Computed values

r²SCAN gives BaSrCa$_5$Bi$_2$SiO$_6$ (Fmm2, #42) a G-modulus of 33 GPa and a modulus of elasticity of 82 GPa.

r²SCAN predicts that SrAl2ThO6 (R32) has a ρ of 7.27 g/cm³, an energy relative to competing phases of 55 meV atom⁻¹ and a cohesion energy of 6.72 eV/atom.

r²SCAN+rVV10 predicts that TiSeS (Pmn21) has a ρ of 4.17 g/cm³, a cohesion energy of 4.97 eV/atom and a DOS at the Fermi level of 0.08 per eV per atom.

r²SCAN+U gives Ti2W3O13 (C2221) a magnetic moment per atom of 0.00 μB per atom.

r²SCAN predicts that the (010) NaAgMoO$_4$ surface (Imma, #74) has a specific surface energy of 0.57 J/m^2.

HSE06 gives UTaN$_3$ (Pnma, #62) a theoretical smallest direct gap of 1.04 eV.

r²SCAN+rVV10 predicts that Ba$_4$Ag$_2$As$_2$SeS (P-3m1, #164) has a G-modulus of 30 GPa and a modulus of elasticity of 75 GPa.

r²SCAN gives Fe$_5$Ge (P-3m1, #164) a G-modulus of 47 GPa and a modulus of elasticity of 129 GPa.

r²SCAN predicts that Fe$_5$Pd$_7$ (C2/m, #12) has a cell volume per atom of 14.0 Å³/atom.

HSE06 predicts that In$_3$GaO$_6$ (Pmmn, #59) has a theoretical smallest direct gap of 2.81 eV and a theoretical E$_g$^SOC of 2.71 eV.

r²SCAN+rVV10 gives Sr$_2$PtO$_3$ (Ama2, #40) a magnetic moment per atom of 0.00 μB per atom.

r²SCAN gives Zr$_2$Sn (P6$_3$/mmc, #194) an enthalpy of formation of -0.53 eV/atom.

r²SCAN gives the (001) surface plane of ThCr2Si2-type NdCo₂Si₂ (another termination, nonmagnetic calculation) a WF of 1.93 eV.

r²SCAN predicts that K$_2$Cu$_2$ThS$_4$ (C2/m, #12) has a bulk modulus B$_0$ of 41 GPa.

r²SCAN gives Cs$_6$CaGe$_8$ (Pa-3, #205) a cell volume per atom of 44.7 Å³/atom.

r²SCAN predicts that the (001) surface of Zn6O5F2 (I-4m2) has a specific surface energy of 0.12 J/m^2.

r²SCAN predicts that ZrPb (Cmcm, #63) has a cell volume per atom of 24.4 Å³/atom.

r²SCAN gives HoMoO₄Cl (C2/m, No. 12) a cell volume per atom of 17.0 Å³/atom.

rev-vdW-DF2 gives InGaS$_3$ (Cmc2$_1$, #36) a magnetic moment per atom of 0.00 μB per atom.

r²SCAN gives the (111) Co$_2$AlB$_2$ surface (Cmmm, #65) a specific surface energy of 1.63 J/m^2.

r²SCAN predicts that ZnSnP$_2$ (P-3m1, #164) has a theoretical band gap of 0.00 eV. Experiment gives ZnSnP2 (I-42d) a band gap of 1.45 eV (298 K).

r²SCAN+rVV10 gives Tl$_2$InGaTe$_4$ (I-42m, #121) a ρ of 7.18 g/cm³, an energy relative to competing phases of 3 meV atom⁻¹ and a cohesion energy of 2.99 eV/atom.

r²SCAN predicts that a neutral O monovacancy (v$_\text{O}$) in TlSr$_2$InV$_2$O$_{10}$ (P-1, #2) (in the oxygen-rich limit) has a formation energy E$_f$ of 1.72 eV.

r²SCAN predicts that LaAl(CN$_2$)$_3$ (R3c, #161) has a bulk modulus B$_0$ of 70 GPa.